- amorphous phase of InGaZnO4 (270 K/ps quench), Ga atom (neighbours O at 1.83, 1.85, 1.85 and 1.86 Å; nearest metal Zn at 3.13 Å; 3.06 Å from the defect) at interstitial H (charge 0; as H on metal; nearest metals Zn at 1.7 Å, In at 2.1 Å, Ga at 2.7 Å, Zn at 2.8 Å and Ga at 3.0 Å): r2SCAN (remark: a learned potential made the glass; the structure isn't a minimum in HSE06; this form is never the stable one in HSE06) local s spin magnetization inside the PAW sphere -0.001 electrons, p spin population ρ_p inside the atom's PAW sphere -0.003 electrons, d-orbital spin population in the atom's PAW sphere 0.001 electrons